Calculated properties

r2SCAN+U gives NaBaCe2(CO3)4F (space group P63/mmc, No. 194) a slope of Eg versus pressure of -6.4 meV/GPa, a computed hydrostatic deformation potential of the gap (dE_g/dlnV) of 0.53 eV, a computed direct-gap volume deformation potential aV of 0.53 eV, a d ln μ/d ln V of the magnetic moment μ of 0.03 and a bulk modulus B of 82.2 GPa. r2SCAN meta-GGA predicts that Na2Cd(PO4)F (space group Pnma, No. 62) has a slope of Eg versus pressure of 45.9 meV/GPa, a computed hydrostatic deformation potential of the gap (dE_g/dlnV) of -3.42 eV, a computed direct-gap volume deformation potential aV of -4.71 eV and a bulk modulus B of 74.5 GPa. r2SCAN+rVV10 gives C8H12CaN2O8 (space group P21/c, No. 14) a slope of Eg versus pressure of -24.7 meV/GPa, a computed hydrostatic deformation potential of the gap (dE_g/dlnV) of 0.79 eV, a computed direct-gap volume deformation potential aV of -0.45 eV and a bulk modulus B of 31.8 GPa. r2SCAN+rVV10 predicts that Ba3GdInS6 (space group R-3c, No. 167) has a slope of Eg versus pressure of 56.0 meV/GPa, a computed hydrostatic deformation potential of the gap (dE_g/dlnV) of -3.04 eV, a d ln μ/d ln V of the magnetic moment μ of 0.01 and a bulk modulus B of 54.3 GPa. r2SCAN meta-GGA predicts that KGaSi (space group P-6m2) has a slope of Eg versus pressure of -20.7 meV/GPa, a computed hydrostatic deformation potential of the gap (dE_g/dlnV) of 0.67 eV, a computed direct-gap volume deformation potential aV of -0.02 eV and a bulk modulus B of 32.4 GPa. r2SCAN meta-GGA gives Ta2O5 (space group Pmma, No. 51) a slope of Eg versus pressure of 13.1 meV/GPa, a computed hydrostatic deformation potential of the gap (dE_g/dlnV) of -2.80 eV, a computed direct-gap volume deformation potential aV of -0.86 eV and a bulk modulus B of 215 GPa. r2SCAN meta-GGA gives Ag3MnSc3S8 (space group R-3m, No. 166) a slope of Eg versus pressure of -34.1 meV/GPa, a computed hydrostatic deformation potential of the gap (dE_g/dlnV) of 2.32 eV, a computed direct-gap volume deformation potential aV of 1.43 eV, a d ln μ/d ln V of the magnetic moment μ of 0.31 and a bulk modulus B of 68.0 GPa. r2SCAN+U predicts that CaV2O4 (space group P1, No. 1) has a slope of Eg versus pressure of -15.0 meV/GPa, a computed hydrostatic deformation potential of the gap (dE_g/dlnV) of 2.29 eV, a computed direct-gap volume deformation potential aV of 2.31 eV, a d ln μ/d ln V of the magnetic moment μ of 0.22 and a bulk modulus B of 153 GPa. r2SCAN meta-GGA gives Tl3BO3 (space group P63/m, No. 176) a slope of Eg versus pressure of -38.4 meV/GPa, a computed hydrostatic deformation potential of the gap (dE_g/dlnV) of 0.99 eV and a bulk modulus B of 25.8 GPa. r2SCAN+rVV10 gives C14H18O2 (space group P-1, No. 2) a slope of Eg versus pressure of -110 meV/GPa, a computed hydrostatic deformation potential of the gap (dE_g/dlnV) of 1.33 eV, a computed direct-gap volume deformation potential aV of 1.36 eV and a bulk modulus B of 12.1 GPa. r2SCAN meta-GGA predicts that LiCa2InGe2 (space group Pnma, No. 62) has a slope of Eg versus pressure of -10.1 meV/GPa, a computed hydrostatic deformation potential of the gap (dE_g/dlnV) of 0.49 eV, a computed direct-gap volume deformation potential aV of 0.49 eV and a bulk modulus B of 48.2 GPa. r2SCAN meta-GGA predicts that 12H-Na2Ba6Ru2V2O17 has a slope of Eg versus pressure of -11.8 meV/GPa, a computed hydrostatic deformation potential of the gap (dE_g/dlnV) of 0.93 eV, a computed direct-gap volume deformation potential aV of 0.83 eV, a d ln μ/d ln V of the magnetic moment μ of 0.37 and a bulk modulus B of 79.3 GPa.